Task: estimate the PET-MAD-S 1.6+D3(BJ) (machine-learned potential) result for zirconium titanate in #65 (+1.5% uniaxial strain along [001], other dimensions held).
Answer: frequency of the lowest Γ-point optical mode (negative values denote imaginary frequencies) -225.7 cm⁻¹

Q: What does MACE-MPA-0 (machine-learned potential) give for Mn3Cu3HgAl5 in #99?
A: The frequency of the lowest Γ-point optical mode (negative values denote imaginary frequencies) is 43.58 cm⁻¹.

Task: estimate the Tersoff (force field) result for Ge3Si in #156 (-1.5% biaxial strain in the (0001) plane).
Answer: frequency of the lowest Γ-point optical mode (negative values denote imaginary frequencies) 76.15 cm⁻¹

Q: What does PET-OMat-S+D3(BJ) (machine-learned potential) give for Se3As2S11 in #2?
A: The frequency of the lowest Γ-point optical mode (negative values denote imaginary frequencies) is 29.43 cm⁻¹.

Task: estimate the PBEsol result for wurtzite GaN in P63mc.
Answer: frequency of the lowest Γ-point optical mode (negative values denote imaginary frequencies) 136.4 cm⁻¹ and mean clamped-ion dielectric constant 5.901
As measured, it has an electronic permittivity of 5.35.

Task: estimate the PBEsol+U result for Zn2SeTe in #156.
Answer: frequency of the lowest Γ-point optical mode (negative values denote imaginary frequencies) 44.18 cm⁻¹

Task: estimate the SevenNet-l3i5 (machine-learned potential) result for Co2Pd3Si10 in #139 (remark: doubtful: it relaxed to a cell whose proportions differ from the given one's by over 8%).
Answer: frequency of the lowest Γ-point optical mode (negative values denote imaginary frequencies) 30.83 cm⁻¹

Task: estimate the PBEsol result for hcp iridium.
Answer: frequency of the lowest Γ-point optical mode (negative values denote imaginary frequencies) 127.4 cm⁻¹

Task: estimate the PET-OMAD-S (machine-learned potential) result for hexagonal close-packed elemental lead.
Answer: frequency of the lowest Γ-point optical mode (negative values denote imaginary frequencies) 20.99 cm⁻¹

Task: estimate the PET-OMAD-S (machine-learned potential) result for ScAlN2 in P-3m1 (+1.5% biaxial strain in the (0001) plane, other dimensions held).
Answer: frequency of the lowest Γ-point optical mode (negative values denote imaginary frequencies) 117.3 cm⁻¹

Task: estimate the LAK result for CdO in F-43m (+1.5% biaxial strain in the (001) plane) (remark: doubtful: the differences between the cells may be largely numerical noise or rounding).
Answer: frequency of the lowest Γ-point optical mode (negative values denote imaginary frequencies) 322.0 cm⁻¹

Task: estimate the PBEsol result for wolframite-type InVO4 in P2/c.
Answer: frequency of the lowest Γ-point optical mode (negative values denote imaginary frequencies) 89.49 cm⁻¹, mean clamped-ion dielectric constant 6.928 and long-wavelength refractive index n_∞ averaged over polarisation directions 2.632